{"formula": "an O vacancy with added H near the interface of amorphous HfO2 on amorphous SiO2", "case": "5.5 Å into the amorphous SiO2 from interface 1", "xc": "TASK", "remark": "one site in one model; the passivant doesn't stay bonded at the defect; its depth differs with its charge; the same calculation in HSE06 missed its lab check", "transition level above valence band of amorphous HfO2 (+1/-1) [eV]": 3.42}
{"formula": "Hf0.5Zr0.5O2:Sr (Pca2₁, 3.12% cation-site substitution, 1.56% of O sites vacant for charge balance)", "case": "in-plane cell vectors of the polar phase's (111) plane scaled by +3% biaxial strain, own orientation of lowest energy, one special quasi-random Zr16Hf15SrO63 cell", "xc": "r2SCAN+rVV10", "effective coordination number of Sr": 6.3, "mean bond length of Sr [Å]": 2.463, "effective coordination number of Hf": 6.5, "mean bond length of Hf [Å]": 2.137, "effective coordination number of Zr": 6.3, "mean bond length of Zr [Å]": 2.150}